DFT results

Ba$_{24}$NiZr$_{5}$O$_{36}$ (P$\bar{3}$); r²SCAN; magnetic moment per atom: 0.0 μB/atom
Ta$_{2}$WB$_{2}$ (P4/mbm), (111) facet; r²SCAN; surface energy γ: 3.7 J m⁻²